Computed values

## monoclinic Cd₂Sb₂O₇ (cadmium pyroantimonate) (C2/m)
PW91 results
hole effective mass m_h* harmonically averaged over directions: 2.159 m_e

## monoclinic HfGe₂TiO₈ (C2/m)
PBEsol results
volumetric mass density: 6.639 g/cm3
average nearest-neighbor distance: 1.926 Å
lattice parameter a: 9.161 Å
unit-cell parameter b: 5.939 Å
unit-cell parameter c: 4.594 Å
β angle of the conventional unit cell: 90.86 °

## Ga5P2AsSb2 (Cm), -4.5% uniaxial strain along [001]
SevenNet-0 (machine-learned potential) results
elastic strain energy: 10.76 meV per atom
uniaxial stress (tension positive): -3.065 GPa

## cubic AgAu₂Sn (F-43m)
RPBE results
lowest zone-center optical phonon frequency (negative if imaginary): 80.24 cm-1

## tetragonal ordered Cs₀.₅Rb₀.₅H (P4/mmm)
PBE results
electron band mass: 0.41 m_e

## Zr3CN2 (C2/m), C2/m order with 50% unlike pairs
rSCAN results
remark: doubtful: it includes the strain energy of another functional's geometry
E_form: -1.74 eV atom⁻¹

## cubic cadmium difluoride
LDA results
calculated band gap E_g: 2.96 eV
experiment: band gap 8.0 eV (approximate value)

## cubic Mn₆FePd (Pm-3)
r²SCAN results
remark: not the ground state
total magnetic moment per atom: 3.32 μ_B/atom